Calculated properties

Crystal	Space group	Case	Theory	Remark	Formation energy E_f [eV]
K2Sb2ZrS6	P-3	neutral S-on-Sb antisite, 33-atom cell, from the pure elements	SevenNet-l3i5 (machine-learned potential)	-	1.43
Cs2Mg2Br3I3	P-6m2	neutral Mg vacancy, 30-atom cell, from the pure elements	PBE+D3	-	4.93
PdPt7GeSi7	Pm, no. 6	neutral vacant Pt site (Va_Pt) (site 1 of 7), 32-atom supercell, referenced to the pure elements	DFT (PBEsol)	-	2.08
Ge4SSeTe2	Pm, no. 6	neutral Se self-interstitial (Se_i), (010) biaxial strain ε = -1.5% (indexed on the ordered crystal's axes), 32 atoms per cell, elemental reference states	r2SCAN meta-GGA	doubtful: it includes the strain energy of another functional's geometry	1.62
Si8CGe7	P1, no. 1	neutral vacant Si site (Va_Si) (site 4 of 4), 32-atom supercell, referenced to the pure elements	DFT (PBEsol)	-	2.34
Hg2SeTe	R3m	neutral Se vacancy, 28-atom cell, from the pure elements	PET-MAD-S 1.6+D3(BJ) (machine-learned potential)	-	1.36
In3Al2PAs4	Cm	neutral P-on-As antisite (next to 4 In), 30-atom cell, from the pure elements	DFT (PBEsol)	-	-0.09
IrRu2WO8	Cmmm, no. 65	neutral vacant O site (Va_O) (next to 2 Ru and 1 W), 24-atom supercell, referenced to the pure elements	DFT (PBE)	doubtful: it includes the strain energy of another functional's geometry	3.90
tungsten diselenide	-	neutral W on the Se site (W_Se) in a sheet, supercell of 36 atoms, under tungsten-rich conditions	DFT (PBE)	-	5.38
AlIn3As3Sb	R3m, no. 160	neutral Sb on the As site (Sb_As) (site 3 of 3), 32-atom supercell, referenced to the pure elements	DFT (PBEsol)	doubtful	0.29
Ti2SiGe	Pmmm, no. 47	neutral vacant Ge site (Va_Ge), 32-atom supercell, referenced to the pure elements	r2SCAN meta-GGA	doubtful: it includes the strain energy of another functional's geometry	2.10
AuPd2	Immm, no. 71	neutral vacant Au site (Va_Au), supercell of 27 atoms, under gold-rich conditions	r2SCAN meta-GGA	doubtful: it includes the strain energy of another functional's geometry	1.33
Ge3Si3N8	P-6, no. 174	neutral vacant Si site (Va_Si), 28-atom supercell, referenced to the pure elements	DFT (PBE)	-	11.26
AlSc2N3	C2/m, no. 12	neutral H interstitial (H_i), 36-atom supercell, referenced to the pure elements	PET-MAD-S 1.6 (machine-learned potential)	-	1.13
GaInPAs	C222, no. 21	neutral vacant In site (Va_In), (110) biaxial strain ε = -2.4% (indexed on the ordered crystal's axes), 32 atoms per cell, elemental reference states	DFT (PBE)	-	3.02
MgSc2S4	Fd-3m	neutral Mg vacancy, 28-atom cell, from the pure elements	DFT-LDA	-	5.11
AlGa3In4N8	Cm, no. 8	neutral Cu interstitial (Cu_i), 32-atom supercell, referenced to the pure elements	PW91	doubtful: it includes the strain energy of another functional's geometry	3.99
Sn2TaS6	P-3m1, no. 164	neutral Sn on the S site (Sn_S) (site 1 of 3), 36-atom supercell, referenced to the pure elements	PET-MAD-S 1.6 (machine-learned potential)	doubtful: it includes the strain energy of another functional's geometry	2.70
Al10MoNb	R-3, no. 148	neutral Mo on the Al site (Mo_Al) (next to 9 Al and 3 Nb), 48-atom supercell, referenced to the pure elements	r2SCAN meta-GGA	-	0.22
Ta3Zr2	R-3m, no. 166	neutral vacant Ta site (Va_Ta) (14-fold site), supercell of 35 atoms, under zirconium-rich conditions	PET-OMat-S (machine-learned potential)	-	1.67
rock-salt indium nitride	-	neutral In self-interstitial (In_i), supercell of 32 atoms, under nitrogen-rich conditions	DFT (PBE)	doubtful: it includes the strain energy of another functional's geometry	9.05
ZrHfCN	R3m, no. 160	neutral vacant N site (Va_N), 28-atom supercell, referenced to the pure elements	DFT (PBE)	-	2.95
AlGa3N3P	P3m1, no. 156	neutral vacant Al site (Va_Al), 32-atom supercell, referenced to the pure elements	LAK	doubtful: it includes the strain energy of another functional's geometry	1.58
TiRuIr2O8	Pmmm	neutral Ir vacancy (site 1 of 2), 24-atom cell, from the pure elements	PET-OMat-S (machine-learned potential)	-	2.88
Al3Ga3As5Sb	P1, no. 1	neutral vacant As site (Va_As) (site 2 of 5), 24-atom supercell, referenced to the pure elements	revPBE	doubtful: it includes the strain energy of another functional's geometry	3.14
VSeS	P-6m2, no. 187	neutral vacant Se site (Va_Se) (site 2 of 2), 36-atom supercell, referenced to the pure elements	r2SCAN+rVV10	doubtful: it includes the strain energy of another functional's geometry	1.56
Sr4SiIBr3	P-43m	neutral Sr vacancy, 36-atom cell, from the pure elements	MACE-MPA-0+D3(BJ) (machine-learned potential)	-	0.87
Bi3SbSTe5	P1	neutral Bi vacancy (site 3 of 3), 30-atom cell, from the pure elements	PBE+D3(BJ)	-	2.28
Sb4Se3Te3	Pm, no. 6	neutral vacant Se site (Va_Se) (site 5 of 6), 40-atom supercell, referenced to the pure elements	DFT (PBE)	doubtful: it includes the strain energy of another functional's geometry	1.19
CSi3	P3m1	neutral C vacancy (site 2 of 2), under -0.5% of biaxial strain in the (0001) plane, 32-atom cell, Si-rich	DFT (PBEsol)	doubtful: a label or description may not fit the structure that was computed	-0.18
galena (lead sulfide)	-	neutral vacant S site (Va_S), supercell of 32 atoms, under sulfur-rich conditions	SevenNet-0 (machine-learned potential)	-	1.48
Ti2GeSi3	C222	neutral Ge-on-Si antisite (next to 3 Ge, 6 Si and 5 Ti), 24-atom cell, from the pure elements	DFT (PBEsol)	-	0.26